At the hybrid DFT (HSE06) level, a substitutional potassium impurity at the gallium site (K_{Ga}) in wurtzite GaN [No. 186] (q = -2) shows a distance from K to N (the 3 nearest N) of 2.36 Å, a stretching force constant between K and N (the 3 nearest N) of 6.7 eV/Å², a distance from K to N (the 4th nearest N) of 2.40 Å and a stretching force constant between K and N (the 4th nearest N) of 6.1 eV/Å².